At the HISS level, a substitutional In impurity at the Hf site in o-HfO2 in Pca21, no. 29 (M_tot = 1 μ_B at q = 0, M_tot = 0 μ_B at q = -1) (remark: the same atoms are lower as another defect) shows a configuration coordinate displacement ΔQ for the 0/-1 transition of 3.56 amu^½ Å and a peak atomic displacement for the 0/-1 charge-state pair of 0.17 Å. At the r2SCAN+rVV10 level, the etch step (*O)SiF3 + H2O(g) + H2O(g) → *OH + H2O(g) + SiF3(OH)(g) (H2O breaking the last Si-O back bond, with a second H2O as the proton's relay; once the site has reacted with 2 HF) on α-cristobalite SiO2(101) with 4.9 single silanols per nm² (1.63 nm² cell) shows a zero-point energy correction to the co-adsorption energy of the two reactant molecules of 0.25 eV and a zero-point energy correction to the reaction energy from separated reactants to separated products of 0.05 eV.